1. Sr2Ir2CuSi3 (Amm2): DFT-r2SCAN enthalpy of formation -0.72 eV/atom